Computed values

Within r2SCAN+rVV10, a film of Pm-3m KZnF3(110) on F-43m GaAs(110) is found to have a work of separation of 0.778 J/m2, a smallest cross-interface atomic separation of 2.05 Å and a dipole potential step across the interface of -0.988 eV.
I4/m Ti5Te4(110) on Fm-3m BaS(100) was studied in r2SCAN+rVV10 (remark: this method failed a lab check: work of separation), where its work of separation equals 0.448 J/m2.
Fd-3m TiW(100) [bcc (100)] on P42/mnm SnO2(100) was studied in r2SCAN+rVV10, where its smallest cross-interface atomic separation equals 1.89 Å and its dipole potential step across the interface equals -1.91 eV.
Within r2SCAN+rVV10 with HSE06 band edges, P42/mnm ZnF2(100)/I-42d CuBSe2(101), lattice match 2 is found to have an E_v(film) - E_v(substrate) of -4.32 eV and an E_c(film) - E_c(substrate) of -0.512 eV.
NaTaO3/AgTaO3 (substrate: CaTiO3(001)) was studied in a dielectric-dependent hybrid with spin–orbit coupling (remark: this method failed a lab check: barrier for electrons), where its E_c(second layer) - E_c(first layer) equals -0.317 eV.
a film of Fm-3m TaC(100) on P63/mmc Lu(10-11), lattice match 4 was studied in r2SCAN+rVV10, where its work of separation equals 3.10 J/m2, its smallest cross-interface atomic separation equals 2.32 Å and its contact potential V_c equals 0.215 eV.
Within r2SCAN+rVV10 with HSE06 band edges, Fm-3m NaBr(100)/Fdd2 Ba3P4(110) is found to have an E_v(film) - E_v(substrate) of -3.09 eV and an E_c(film) - E_c(substrate) of 1.18 eV.
CsBaZn[B(OH)4]F4 in I-4 was studied in PBE0, where its DFT-PBE0 energy gap E_g equals 6.85 eV.
Fd-3m NdPt2(100) on Pnma SrSnO3(010) was studied in r2SCAN+rVV10, where its smallest cross-interface atomic separation equals 2.36 Å and its dipole potential step across the interface equals -0.0724 eV.
Al6Ni6Ta5Hf in Cm (partner: sapphire(0001)) was studied in r²SCAN, where its W_ad on α-Al2O3(0001) (r2SCAN) equals 2.78 J/m2.
Ti2Co in I4/mcm was studied in PBEsol, where its crystallographic density D_x equals 5.97 g/cc, its decomposition energy ΔE_d (compound minus competing phases) equals 24 meV per atom and its density of states at the Fermi level equals 1.38 per eV per atom.
SrLiNaSiO4 in I-4 was studied in r²SCAN, where its bulk modulus B equals 91 GPa.
Ga5La5SrSiO18 in P3 was studied in r²SCAN, where its magnetization M equals 0.00 μ_B/atom.
Within HSE06 with spin–orbit coupling, AlxGa1−xN (x = 0.6875)/InxGa1−xN (x = 0.125) (substrate: GaN(0001)) (remark: this method failed a lab check: barrier for holes) is found to have an E_v(first layer) - E_v(second layer) of -0.531 eV.
Within r2SCAN+rVV10, a film of P6/mmm ZrB2(10-11) on P21/c ZrO2(11-1) (remark: this method failed a lab check: work of separation) is found to have a work of separation of 1.68 J/m2.
Within r2SCAN+rVV10 with HSE06 band edges, Fm-3m SrO(100)/P-3m1 Tm2O2S(01-11) (remark: 4f levels left out) is found to have an E_v(film) - E_v(substrate) of -0.407 eV and an E_c(film) - E_c(substrate) of 0.236 eV.
Within r2SCAN+rVV10, a film of P63mc ZnO(10-10) on P3121 Se(10-10) is found to have a work of separation of 0.592 J/m2, a smallest cross-interface atomic separation of 2.61 Å and a dipole potential step across the interface of 0.770 eV.
Os3TiZrSc in P4mm was studied in r²SCAN, where its calculated band gap equals 0.00 eV.
Within r2SCAN+rVV10 with HSE06 band edges, the R-3m Ti8C5(0001)/Fm-3m Li2S(111) interface (remark: this method failed a lab check: a barrier's change between two metals on one substrate) is found to have an n-type SBH of 0.364 eV and a p-type SBH of 3.96 eV.
Si1−xGex (x = 0.8125)/Ge (substrate: Si0.5Ge0.5(110)) was studied in HSE06 with spin–orbit coupling, where its E_c(second layer) - E_c(first layer) equals -0.0287 eV, its E_v(first layer) - E_v(second layer) equals -0.199 eV, its calculated energy gap of the first layer equals 0.776 eV and its calculated energy gap of the second layer equals 0.548 eV.
Within r2SCAN+rVV10, a film of P-3m1 ZrS2(0001) on P-3m1 ZrSe2(0001) is found to have a work of separation of 0.306 J/m2, a smallest cross-interface atomic separation of 3.69 Å and a dipole potential step across the interface of -0.00519 eV.
Within r²SCAN, the (041) facet of In3Sr7O2 in Cmmm is found to have a surface formation energy of 0.66 J/m2.
Rh3Ta on top of Al2O3 was studied in r2SCAN with HSE06 band edges (remark: a learned potential made the glass; doubtful), where its p-type SBH equals 3.81 eV.
Within r2SCAN+rVV10 with HSE06 band edges, P63mc ZnO(11-20)/P42/nmc HfO2(100), lattice match 2 is found to have an E_v(film) - E_v(substrate) of 1.00 eV and an E_c(film) - E_c(substrate) of -2.78 eV. When the interface of ZnO with HfO2 is measured, the conduction band offset is 2.29 eV (HfO2's edge is the higher).
Within r2SCAN+rVV10 with HSE06 band edges, C2/m Lu2Si2O7(110)/I-42d CuBS2(101) is found to have an E_v(film) - E_v(substrate) of -3.18 eV and an E_c(film) - E_c(substrate) of 0.810 eV.
Within r2SCAN+rVV10 with HSE06 band edges, Fm-3m NaBr(110) on P21/c As2S3(010) is found to have an E_v(film) - E_v(substrate) of -0.447 eV and an E_c(film) - E_c(substrate) of 2.19 eV.
Within r2SCAN+rVV10, the orthorhombic perovskite-type NaTaO3(001)/V(110) interface (remark: this method failed a lab check: a work of adhesion's change between two substrates) is found to have a work of separation of 2.70 J/m2, a work of adhesion W_ad (at most 2γ_metal) of 2.70 J/m2 and a wetting angle θ of 94.5 deg.
WC-type tantalum(IV) carbide was studied in r²SCAN, where its magnetization M equals 0.33 μ_B/atom.
Within r2SCAN+rVV10, a film of Pm-3m LaZn(110) on P63mc GaN(11-20) (remark: this method failed a lab check: work of separation) is found to have a work of separation of 2.03 J/m2.
Pnma Tl2BeF4(001)/Pnma CsPbBr3(010) was studied in r2SCAN+rVV10 with HSE06 band edges, where its E_v(film) - E_v(substrate) equals -2.27 eV and its E_c(film) - E_c(substrate) equals 1.13 eV.
Within r2SCAN+rVV10, a film of P-31m PbSb2O6(10-11) on Cmcm Ta3N5(001) is found to have a work of separation of 2.09 J/m2, a smallest cross-interface atomic separation of 2.01 Å and a dipole potential step across the interface of 0.668 eV.
Pm-3m SrTiO3(100)/Pnma CuSbS2(001) was studied in r2SCAN+rVV10 with HSE06 band edges, where its E_v(film) - E_v(substrate) equals -0.138 eV and its E_c(film) - E_c(substrate) equals 1.56 eV.